DFT results

Compound  Space group  Method  Computed minimum direct energy gap [eV]
Al₄La₃S₁₂Y  Pm  r²SCAN  2.829
KBa2ReO6  Fm-3m  vdW-DF3-opt2  1.983